Simulation summary

Ti7Mn2 (space group C2/m, #12), +1.6% biaxial strain in the (001) plane by DFT (PBEsol) => density of electronic states g(E) within roughly 0.2 eV on either side of the Fermi level 1.060 states/eV per atom, strain energy Es 5.812 meV per atom, avg. in-plane stress (+ = tension) 3.950 GPa
Sr4Sn3Si (space group Pmm2, #25) by HSE06 hybrid DFT => density of electronic states g(E) within roughly 0.2 eV on either side of the Fermi level 0.283 states/eV per atom
NbW2Se4Te2 (space group P3m1, #156) by r2SCAN meta-GGA => density of electronic states g(E) within roughly 0.2 eV on either side of the Fermi level 0.499 states/eV per atom
Pt5FeZn4 (space group P4/mmm, #123) by MS0 => density of electronic states g(E) within roughly 0.2 eV on either side of the Fermi level 0.308 states/eV per atom, spin polarization near the Fermi level -24.00 %, maximum spin magnetic moment on a single atom 3.285 μB
Hf3Ga2 (space group P4/mbm, #127) by HSE06 hybrid DFT => density of electronic states g(E) within roughly 0.2 eV on either side of the Fermi level 0.820 states/eV per atom
Mo2SnS6 (space group P-3m1, #164), on the lattice of Zr2SnS6 by r²SCAN+rVV10 => density of electronic states g(E) within roughly 0.2 eV on either side of the Fermi level 0.628 states/eV per atom
Ga4BN2P3 (space group R3m, #160) by DFT (PBEsol) => density of electronic states g(E) within roughly 0.2 eV on either side of the Fermi level 0.083 states/eV per atom
Y2ScIrAl3Sn2 (space group Amm2, #38), on the lattice of Y2ScIrGa3Sn2 by r²SCAN+D3(BJ) => density of electronic states g(E) within roughly 0.2 eV on either side of the Fermi level 0.263 states/eV per atom
Ca2HfBiO6 (space group R3, #146) by DFT (PBEsol) => density of electronic states g(E) within roughly 0.2 eV on either side of the Fermi level 0.376 states/eV per atom
Cd2NF (space group I41/amd, #141) by EV93 => density of electronic states g(E) within roughly 0.2 eV on either side of the Fermi level 0.096 states/eV per atom
Hf6CoGa2 (space group P-62m, #189) by r2SCAN meta-GGA => density of electronic states g(E) within roughly 0.2 eV on either side of the Fermi level 1.004 states/eV per atom
CoAuInSb (space group P2/m, #10) by r2SCAN meta-GGA => density of electronic states g(E) within roughly 0.2 eV on either side of the Fermi level 0.492 states/eV per atom
Ti4CrN4 (space group I4/m), +2.4% biaxial strain in the (001) plane by DFT (PBEsol) => density of electronic states g(E) within roughly 0.2 eV on either side of the Fermi level 0.440 states/eV per atom, spin polarization near the Fermi level -28.52 %, maximum spin magnetic moment on a single atom 0.875 μB, strain energy Es 19.66 meV per atom, avg. in-plane stress (+ = tension) 11.96 GPa
Au3InSn3Bi (space group Pmmm) by DFT (PBEsol) => density of electronic states g(E) within roughly 0.2 eV on either side of the Fermi level 0.429 states/eV per atom
Sr2In6Cd (space group P-3m1, #164) by DFT-LDA => density of electronic states g(E) within roughly 0.2 eV on either side of the Fermi level 0.441 states/eV per atom
HfVCr2N2 (space group Amm2) by r2SCAN meta-GGA (remark: doubtful) => density of electronic states g(E) within roughly 0.2 eV on either side of the Fermi level 0.550 states/eV per atom, spin polarization near the Fermi level 22.14 %, maximum spin magnetic moment on a single atom 2.160 μB
WMoRuCu (space group Pmm2, #25), at 7.5 GPa by DFT (PBEsol) => density of electronic states g(E) within roughly 0.2 eV on either side of the Fermi level 0.728 states/eV per atom, Fermi-surface average of vF 4.039 10⁵ m/s
HfZnBi (space group I4/mmm, #139), +3% shear strain between [110] and [001] by r2SCAN meta-GGA => density of electronic states g(E) within roughly 0.2 eV on either side of the Fermi level 0.433 states/eV per atom, strain energy Es 2.456 meV per atom, shearing stress (τ) 1.182 GPa
UPt4Au (space group F-43m, #216) by WC => density of electronic states g(E) within roughly 0.2 eV on either side of the Fermi level 1.797 states/eV per atom, spin polarization near the Fermi level 77.23 %, maximum spin magnetic moment on a single atom 1.419 μB
MoAu7 (space group P-6m2) by HSE12s => density of electronic states g(E) within roughly 0.2 eV on either side of the Fermi level 0.452 states/eV per atom
Mg2Al (space group Cmcm, #63) by r2SCAN meta-GGA (remark: doubtful) => density of electronic states g(E) within roughly 0.2 eV on either side of the Fermi level 0.434 states/eV per atom
Sn3Te4 (space group R-3m, #166), +1.5% biaxial strain in the (0001) plane by LDA (VWN) => density of electronic states g(E) within roughly 0.2 eV on either side of the Fermi level 0.263 states/eV per atom
Nb2TiN3 (space group Immm, #71), -3% biaxial strain in the (100) plane by r2SCAN meta-GGA => density of electronic states g(E) within roughly 0.2 eV on either side of the Fermi level 0.422 states/eV per atom, strain energy Es 35.87 meV per atom, avg. in-plane stress (+ = tension) -19.28 GPa
PtAg3 (space group P63/mmc, #194), started as Cmcm by r2SCAN meta-GGA => density of electronic states g(E) within roughly 0.2 eV on either side of the Fermi level 0.268 states/eV per atom, relative total energy (I4/mmm phase taken as zero) 130.0 meV per atom